Computed values

Q: What does r2SCAN give for Ta (elemental tantalum) (Im-3m) (fully relaxed (110)[001] shear deformation) (remark: past the first instability in r2SCAN)?
A: The interatomic distance of the Ta-Ta neighbours stretched most by the load at 38.5% strain in shear is 3.530 Å.